First-principles data

## K2ThSnS4 in P2/m, no. 10
r²SCAN+SOC results
average electron effective mass: 0.92 m_0